When a cadmium-for-aluminum substitution (Cd<sub>Al</sub>) (next to 3 Ag, 6 Al, 4 Co and 1 Ru) in Ru<sub>2</sub>Co<sub>3</sub>AgAl<sub>6</sub> [P-3m1] (Cd doping level: 16.7%) is calculated with GGA-PBE, the a-axis lattice constant is 4.198 Å, the unit cell dimension c is 10.84 Å, the average distance from the dopant site to its 14 nearest neighbors is 2.938 Å and the volume change per atom is 5.362 %. We ran r²SCAN on KLiNb<sub>2</sub>O<sub>6</sub> [C2] and found that its a-axis lattice constant is 5.260 Å, its unit cell dimension b is 9.624 Å and its unit cell dimension c is 5.479 Å.